Relaxed structures from a DFT study of interstitial F in SiO2 (P3221)

They can include metastable forms and reference structures, such as a clean host or a free molecule. Learned potentials proposed many of the starting structures, and made any amorphous part.

A periodic cell (FO96Si48, charge +1), relaxed in HSE06:
145
Lattice="-12.2981 4.2602 0 -2.4596 -12.7805 0 7.3788 4.2602 10.8321" pbc="T T T"
Si -6.125 -10.541 0.038
Si -3.618 -6.261 0.006
Si -6.086 -1.981 0.03
O -11.995 -6.042 0.625
O -7.096 -5.992 0.633
O -9.553 -1.784 0.587
O -7.097 2.497 0.595
O -4.669 -10.291 0.683
O -2.171 -6.034 0.665
O -4.644 -1.729 0.712
O -12.028 2.517 0.67
O -2.167 -10.987 1.139
O -4.642 -6.767 1.144
O -12.004 -2.508 1.136
O -2.174 -2.549 1.123
O -9.556 1.792 1.14
O -9.538 -6.764 1.16
O -7.102 -2.478 1.177
O -4.663 1.718 1.199
Si -3.601 -10.727 1.794
Si -10.999 -6.532 1.795
Si -6.095 -6.511 1.783
Si -1.148 -6.528 1.807
Si -8.58 -2.265 1.779
Si -3.61 -2.313 1.792
Si -11.001 2.011 1.807
Si -6.142 1.997 1.784
O -11.512 -7.915 2.442
O -6.634 -7.893 2.416
O -9.086 -3.649 2.424
O -11.503 0.623 2.446
O -1.653 -7.907 2.467
O -4.144 -3.664 2.46
O -6.71 0.644 2.452
O -1.63 0.66 2.475
O -8.571 -1.135 2.931
O -6.061 3.137 2.929
O -3.542 -9.642 2.977
O -10.942 -5.416 2.957
O -6.013 -5.42 2.967
O -1.064 -5.407 2.963
O -3.424 -1.208 2.99
O 1.363 -1.136 2.975
Si -7.565 -8.522 3.559
Si -2.591 -8.511 3.628
Si -10 -4.277 3.595
Si -5.086 -4.283 3.619
Si -0.119 -4.279 3.607
Si -2.392 -0.167 3.571
Si -7.64 -0.016 3.603
Si -9.983 4.258 3.609
F -4.739 0.867 3.926
O -6.022 -3.139 4.25
O 1.386 1.149 4.246
O -8.459 -7.426 4.303
O -3.534 -7.376 4.264
O -10.928 -3.145 4.261
O -1.054 -3.138 4.267
O -8.549 1.123 4.281
O -3.446 1.005 4.439
O -9.049 -4.906 4.736
O -6.707 -0.673 4.746
O -4.099 3.568 4.652
O -1.685 -9.149 4.797
O -4.148 -4.886 4.781
O 0.808 -4.897 4.767
O -1.519 -0.637 4.797
O -9.066 3.636 4.781
Si -8.536 -6.264 5.422
Si -3.614 -6.26 5.425
Si 1.308 -6.283 5.417
Si -6.124 -2.021 5.405
Si -8.551 2.257 5.426
Si 1.328 2.254 5.417
Si -1.102 -2.07 5.466
Si -3.591 2.397 5.57
O -7.075 -6.018 6.048
O -4.657 -1.725 6.02
O -7.06 2.48 6.009
O -2.166 -6.012 6.075
O -9.537 -1.786 6.064
O 0.326 -1.841 6.137
O -2.095 2.489 6.053
O 2.775 2.501 6.064
O -2.203 -2.496 6.549
O -4.625 -6.777 6.573
O 0.295 -6.764 6.574
O -7.085 -2.527 6.593
O 2.806 -2.473 6.646
O 0.333 1.724 6.579
O -4.615 1.837 6.634
O -7.071 6.039 6.596
Si -6.081 -6.524 7.211
Si -1.152 -6.511 7.226
Si -8.54 -2.267 7.235
Si -3.663 -2.248 7.185
Si -6.121 2.032 7.235
Si 3.769 2.01 7.237
Si 1.351 -2.279 7.303
Si -1.095 1.974 7.253
O -4.195 -3.626 7.817
O -4.145 4.851 7.817
O -1.673 -7.886 7.881
O 3.233 -7.892 7.902
O -6.595 0.638 7.859
O -1.686 0.611 7.852
O 3.247 0.631 7.882
O 0.862 -3.661 7.957
O -3.571 -1.132 8.343
O -6.021 -5.422 8.384
O -1.073 -5.382 8.374
O 3.838 -5.39 8.376
O 1.383 -1.127 8.427
O -1.053 3.106 8.386
O 3.825 3.126 8.4
O -6.065 3.163 8.372
Si -5.094 -4.258 9
Si -7.528 0.008 9.021
Si -2.637 -0.006 9.011
Si -5.083 4.276 9.004
Si -0.142 4.269 9.037
Si 2.289 -8.51 9.05
Si -0.148 -4.263 9.062
Si 2.326 0.018 9.055
O -3.578 1.144 9.624
O -5.98 5.449 9.631
O 1.344 -7.377 9.694
O -6.027 -3.126 9.659
O -1.089 -3.103 9.658
O 3.841 -3.11 9.669
O 1.398 1.162 9.704
O -1.118 5.387 9.658
O -4.136 -4.872 10.141
O -6.579 -0.612 10.168
O -1.717 -0.621 10.179
O 3.265 -0.604 10.208
O -4.163 3.634 10.158
O 0.784 3.659 10.208
O 5.668 3.655 10.228
O 0.719 -4.895 10.264
Si -6.069 -1.996 10.807
Si -1.171 -1.992 10.824
Si -3.638 2.251 10.797
Si 6.217 2.267 10.821
Si -1.182 6.527 10.797

A periodic cell (FO96Si48, charge +1), relaxed in HSE06:
145
Lattice="-12.2981 4.2602 0 -2.4596 -12.7805 0 7.3788 4.2602 10.8321" pbc="T T T"
Si -8.568 -6.275 0.023
Si -3.66 -6.218 0.038
Si -13.264 -6.942 0.19
O -2.433 -10.348 0.365
O -7.084 -6.126 0.62
O -2.176 -6.062 0.638
O -9.485 -1.796 0.616
O -4.648 -1.709 0.608
O -7.089 2.524 0.607
O -4.881 -9.942 0.651
O -12.046 -6.176 0.83
O -12.051 2.302 0.767
O -2.241 -2.64 1.038
F -13.738 -8.104 1.117
O -11.971 -2.423 1.115
O -4.697 1.707 1.127
O -9.524 1.808 1.116
O -9.523 -6.751 1.234
O -4.625 -6.767 1.203
O -7.061 -2.509 1.189
Si -3.786 -10.493 1.633
Si -3.627 -2.233 1.737
Si -6.093 -6.534 1.829
Si -1.106 -6.445 1.787
Si -8.527 -2.283 1.815
Si -6.134 2 1.796
Si -10.935 1.932 1.867
Si -10.93 -6.58 1.97
O -1.61 0.823 2.196
O -6.681 0.641 2.45
O -6.57 -7.898 2.541
O -1.484 -7.82 2.524
O -9.072 -3.651 2.468
O -4.204 -3.527 2.484
O -11.309 0.52 2.534
O -11.365 -7.976 2.629
O -3.336 -9.57 2.809
O -3.382 -1.039 2.794
O -6.047 -5.352 2.922
O -1.069 -5.292 2.908
O -6.02 3.125 2.94
O -8.49 -1.169 2.978
O -10.924 -5.4 3.052
O 1.483 -1.239 3.061
Si -2.471 0.113 3.423
Si -7.559 -8.541 3.645
Si -2.47 -8.461 3.603
Si -5.112 -4.233 3.605
Si -0.078 -4.25 3.628
Si -7.576 -0.014 3.619
Si -9.973 -4.247 3.664
Si -9.909 4.171 3.734
O -3.426 1.2 4.131
O -3.524 -7.401 4.175
O -0.962 -3.027 4.183
O -8.51 -7.402 4.268
O -6.054 -3.153 4.332
O -10.899 -3.114 4.327
O -8.52 1.093 4.301
O 1.443 1.093 4.294
O -1.467 -0.493 4.526
O -4.133 -4.9 4.702
O -1.639 -9.176 4.769
O -9.031 -4.88 4.805
O -6.612 -0.624 4.759
O -4.24 3.566 4.836
O 0.729 -4.907 4.855
O -9.022 3.569 4.94
Si -3.597 -6.275 5.328
Si -1.056 -1.86 5.287
Si -8.538 -6.278 5.427
Si -6.098 -1.985 5.438
Si -3.645 2.18 5.404
Si 1.328 2.227 5.439
Si 1.294 -6.266 5.493
Si -8.566 2.138 5.527
O -2.121 -6.085 5.932
O -7.056 -6.058 6.012
O -4.639 -1.707 6.05
O 0.35 -1.632 6.035
O -2.217 2.453 6.088
O 2.76 2.485 6.123
O -9.556 -1.746 6.155
O -7.125 2.242 6.225
O -2.134 -2.292 6.404
O -4.578 -6.793 6.494
O -4.644 1.537 6.514
O 2.691 -2.624 6.649
O -7.076 -2.432 6.641
O 0.276 1.759 6.562
O -7.065 6.018 6.606
O 0.301 -6.763 6.664
Si -6.025 -6.544 7.144
Si -3.555 -2.192 7.133
Si -1.206 -6.532 7.18
Si 1.245 -2.232 7.237
Si -1.171 1.986 7.224
Si -8.537 -2.273 7.28
Si -6.018 1.831 7.315
Si 3.782 1.985 7.266
O -3.973 -3.65 7.71
O -1.708 -7.906 7.847
O 0.584 -3.571 7.833
O -4.068 4.874 7.818
O -9.003 -3.673 7.909
O -1.637 0.596 7.887
O 3.265 0.608 7.919
O -6.489 0.518 8.182
O -5.908 -5.38 8.262
O -1.29 -5.351 8.277
O -3.498 -1.165 8.375
O 1.376 -1.139 8.414
O -5.856 3.041 8.36
O -1.117 3.118 8.368
O 3.872 3.1 8.431
O 3.809 -5.454 8.502
Si -4.916 -4.271 8.845
Si -0.356 -4.235 8.954
Si -2.586 -0.013 9.037
Si -4.976 4.234 8.98
Si -0.186 4.26 9.007
Si 2.373 -8.567 9.073
Si 4.622 -4.252 9.144
Si 2.289 0.017 9.059
O -5.814 -3.055 9.489
O 3.729 -3.024 9.638
O -5.944 5.353 9.609
O -1.112 5.425 9.621
O 1.476 -7.406 9.736
O -1.253 -3.113 9.674
O -3.538 1.131 9.652
O 1.337 1.168 9.657
O 0.553 -4.944 10.071
O -4.099 -4.847 10.113
O -4.017 3.667 10.141
O -1.692 -0.616 10.24
O 5.795 3.578 10.207
O 0.722 3.653 10.193
O 3.188 -0.568 10.27
O 5.271 -4.789 10.669
Si 1.144 -6.24 10.779
Si 6.235 2.145 10.822
Si -3.559 2.274 10.795
Si 1.27 2.278 10.827
Si -1.153 6.538 10.781

A periodic cell (FO96Si48, net moment 1 μB), relaxed in HSE06:
145
Lattice="-12.2981 4.2602 0 -2.4596 -12.7805 0 7.3788 4.2602 10.8321" pbc="T T T"
Si -1.163 -2.01 0.01
Si -6.131 -10.561 0.058
Si -6.053 -1.956 0.065
O -11.99 -6.021 0.632
O -7.088 -5.998 0.626
O -9.554 -1.804 0.594
O -12.006 2.498 0.648
O -7.075 2.515 0.596
O -4.674 -10.3 0.691
O -2.167 -6.027 0.659
O -4.617 -1.715 0.75
O -2.164 -10.971 1.108
O -4.637 -6.786 1.125
O -9.538 -6.748 1.139
O -12.007 -2.543 1.127
O -9.541 1.793 1.139
O -2.156 -2.517 1.174
O -7.092 -2.446 1.197
O -4.677 1.701 1.206
Si -3.601 -10.775 1.791
Si -10.991 -6.528 1.792
Si -6.085 -6.521 1.778
Si -1.149 -6.546 1.795
Si -8.577 -2.262 1.79
Si -10.99 2.007 1.8
Si -6.142 1.999 1.814
Si -3.584 -2.249 1.865
O -11.511 -7.908 2.437
O -6.625 -7.888 2.426
O -1.682 -7.919 2.439
O -9.061 -3.66 2.425
O -11.495 0.62 2.441
O -1.584 0.586 2.411
O -6.821 0.659 2.411
O -4.113 -3.626 2.498
O -5.982 -5.409 2.939
O -8.612 -1.139 2.945
O -6.094 3.191 2.9
O -3.531 -9.685 2.977
O -10.92 -5.422 2.963
O -1.036 -5.438 2.957
O -3.429 -1.149 3.043
O 1.378 -1.14 2.965
Si -7.558 -8.526 3.576
Si -2.603 -8.532 3.61
Si -9.979 -4.282 3.597
Si -5.066 -4.28 3.621
Si -0.103 -4.298 3.6
Si -2.413 -0.053 3.623
Si -7.668 -0.018 3.612
Si -9.979 4.258 3.606
F -5.025 1.003 3.899
O 1.39 1.145 4.246
O -8.464 -7.399 4.278
O -3.544 -7.398 4.255
O -10.914 -3.151 4.253
O -6.027 -3.166 4.265
O -1.054 -3.197 4.281
O -8.569 1.111 4.319
O -3.159 1.152 4.424
O -6.756 -0.713 4.743
O -1.441 -0.674 4.728
O -4.126 3.603 4.69
O -1.66 -9.139 4.768
O -9.039 -4.895 4.755
O -4.14 -4.908 4.781
O 0.84 -4.91 4.753
O -9.06 3.637 4.777
Si -8.535 -6.269 5.421
Si -3.617 -6.286 5.422
Si 1.325 -6.293 5.411
Si -1.088 -2.074 5.431
Si -6.127 -2.031 5.404
Si -8.538 2.267 5.441
Si 1.307 2.258 5.41
Si -3.554 2.333 5.476
O -4.665 -1.736 6.021
O -7.047 2.498 6.004
O -7.079 -6.029 6.06
O -2.162 -6.049 6.065
O 0.341 -1.883 6.128
O -9.526 -1.799 6.069
O 2.751 2.496 6.074
O -2.158 2.695 6.187
O -2.192 -2.481 6.526
O 0.278 1.762 6.549
O -4.624 -6.778 6.581
O 0.305 -6.773 6.562
O -7.076 -2.548 6.603
O -4.584 1.799 6.587
O -7.085 6.036 6.586
O 2.825 -2.436 6.679
Si -6.077 -6.521 7.222
Si -1.141 -6.521 7.219
Si -8.527 -2.274 7.241
Si -3.647 -2.244 7.168
Si -6.063 2.018 7.188
Si 3.758 2.009 7.234
Si 1.357 -2.268 7.312
Si -1.138 2.041 7.257
O -4.157 -3.628 7.815
O -6.585 0.635 7.822
O -1.705 0.643 7.82
O -1.647 -7.89 7.896
O 3.235 -7.891 7.913
O 3.238 0.635 7.888
O -4.143 4.884 7.87
O 0.899 -3.653 7.986
O -1.055 -5.373 8.346
O -3.558 -1.136 8.334
O -6.008 -5.395 8.372
O 3.856 -5.389 8.373
O 1.357 -1.099 8.426
O -6.026 3.137 8.351
O 3.823 3.128 8.393
O -0.988 3.073 8.478
Si -5.068 -4.247 8.993
Si -7.503 0.019 8.995
Si -2.624 0 8.982
Si -5.086 4.26 9.019
Si 2.292 -8.52 9.057
Si -0.132 -4.27 9.063
Si 2.316 0.028 9.065
Si -0.1 4.272 9.073
O -5.992 -3.104 9.645
O -3.573 1.128 9.625
O 1.346 -7.396 9.71
O -1.08 -3.113 9.654
O 3.863 -3.107 9.653
O 1.42 1.184 9.737
O -6.013 5.399 9.676
O -1.085 5.395 9.667
O -4.125 -4.87 10.142
O -6.549 -0.592 10.143
O -1.687 -0.62 10.141
O 3.258 -0.615 10.203
O -4.164 3.617 10.175
O 5.682 3.629 10.212
O 0.844 3.696 10.246
O 0.716 -4.918 10.267
Si -6.056 -1.977 10.795
Si -1.161 -1.989 10.807
Si 3.768 -2.007 10.826
Si -3.636 2.231 10.797
Si -1.156 6.536 10.807

A periodic cell (FO96Si48, charge -1), relaxed in HSE06:
145
Lattice="-12.2981 4.2602 0 -2.4596 -12.7805 0 7.3788 4.2602 10.8321" pbc="T T T"
Si -8.538 -6.25 0.018
Si -3.565 -6.324 0.025
Si -1.182 -2.039 0.001
Si -13.349 -6.543 0.105
O -7.044 -6.031 0.587
O -9.563 -1.815 0.62
O -7.091 2.543 0.601
O -4.764 -10.154 0.712
O -11.914 -6.001 0.726
O -2.151 -5.983 0.716
O -4.64 -1.742 0.662
O -12.067 2.431 0.703
F -13.095 -8.099 0.751
O -2.212 -2.557 1.125
O -4.693 1.701 1.117
O -9.549 1.862 1.059
O -2.295 -10.69 1.175
O -4.609 -6.766 1.178
O -12.005 -2.567 1.157
O -7.096 -2.459 1.161
O -9.457 -6.707 1.254
Si -3.71 -10.646 1.826
Si -6.075 -6.517 1.784
Si -1.135 -6.533 1.839
Si -8.557 -2.25 1.798
Si -3.632 -2.265 1.804
Si -6.126 2.012 1.772
Si -10.96 2.051 1.797
Si -10.936 -6.501 1.882
O -6.618 -7.88 2.444
O -6.68 0.65 2.421
O -1.739 0.703 2.409
O -1.706 -7.874 2.51
O -9.023 -3.626 2.482
O -4.162 -3.638 2.45
O -11.381 0.634 2.465
O -11.309 -7.876 2.642
O -6.034 -5.388 2.94
O -8.526 -1.111 2.939
O -6.01 3.121 2.936
O -10.896 -5.359 3.034
O -0.971 -5.398 2.973
O -3.518 -1.148 2.957
O 1.457 -1.14 2.996
O -3.68 -9.594 3.057
Si -7.546 -8.52 3.596
Si -2.661 -8.501 3.645
Si -5.107 -4.252 3.601
Si -0.051 -4.236 3.596
Si -7.589 0.022 3.592
Si -2.607 0.026 3.576
Si -9.926 4.271 3.649
Si -9.949 -4.233 3.655
O -6.034 -3.097 4.225
O -1.012 -3.084 4.186
O 1.4 1.156 4.24
O -8.485 -7.396 4.262
O -3.573 -7.339 4.279
O -10.853 -3.076 4.314
O -3.577 1.112 4.263
O -8.516 1.154 4.255
O -6.644 -0.608 4.734
O -1.621 -0.584 4.7
O -1.726 -9.146 4.794
O -9.005 -4.87 4.799
O -4.192 -4.864 4.778
O 0.836 -4.836 4.805
O -4.157 3.621 4.75
O -9.097 3.629 4.886
Si -1.131 -1.973 5.347
Si -8.543 -6.278 5.422
Si -3.645 -6.227 5.433
Si -6.103 -1.977 5.386
Si -3.642 2.245 5.407
Si 1.282 2.254 5.41
Si 1.33 -6.217 5.468
Si -8.575 2.225 5.462
O -2.179 -5.982 6.045
O -4.645 -1.698 6.007
O -7.084 -6.087 6.063
O 0.295 -1.745 6.054
O -7.114 2.415 6.103
O -2.186 2.48 6.052
O 2.719 2.512 6.092
O -9.546 -1.712 6.171
O -7.093 -2.503 6.537
O -2.181 -2.479 6.454
O -4.619 -6.757 6.601
O 0.276 -6.719 6.581
O 2.721 -2.571 6.606
O 0.273 1.718 6.551
O -4.637 1.758 6.574
O -7.112 6.025 6.569
Si -3.627 -2.266 7.128
Si -6.082 -6.542 7.239
Si -1.189 -6.5 7.205
Si 1.268 -2.274 7.224
Si -1.176 1.971 7.2
Si 3.741 2.01 7.232
Si -8.501 -2.259 7.278
Si -6.085 1.946 7.254
O -4.137 -3.696 7.652
O -1.698 -7.897 7.822
O -9.032 -3.661 7.873
O 0.694 -3.628 7.872
O -6.533 0.567 7.924
O -1.692 0.597 7.855
O 3.235 0.632 7.89
O -4.117 4.853 7.892
O -3.506 -1.207 8.339
O -6.031 -5.4 8.365
O -1.158 -5.397 8.377
O 1.366 -1.148 8.372
O -6.018 3.106 8.375
O -1.084 3.095 8.351
O 3.829 3.134 8.385
O 3.926 -5.456 8.466
Si -5.039 -4.233 8.894
Si 2.324 -8.521 9.035
Si -0.238 -4.253 9.03
Si -2.626 -0.043 9.009
Si 2.328 -0.045 9.038
Si -5.076 4.23 9.031
Si -0.146 4.234 8.988
Si -7.357 -0.128 9.149
O -5.891 -2.993 9.423
O -3.568 1.102 9.636
O 1.408 -7.362 9.671
O -1.159 -3.115 9.69
O 1.399 1.068 9.735
O -1.073 5.343 9.674
O -6.007 5.383 9.656
O 3.978 -3.24 9.785
O -3.991 -4.894 9.932
O 3.285 -0.721 10.138
O 0.818 3.596 10.111
O 0.683 -4.891 10.18
O -6.388 -0.764 10.217
O -1.686 -0.621 10.188
O -4.169 3.586 10.196
O 5.689 3.611 10.198
Si -1.144 6.561 10.734
Si 1.238 -6.252 10.829
Si -3.644 2.196 10.817
Si 1.303 2.244 10.829
